According to DFT (PBEsol), a nanosheet of SnCdO2 has a softest optical mode frequency at q = 0 (negative if unstable) of 112.4 cm-1.

At the DFT (PBE) level, Al3InP4 (space group Amm2) (uniaxial strain ∥ [100]: +1.5%) shows a softest optical mode frequency at q = 0 (negative if unstable) of 68.36 cm-1.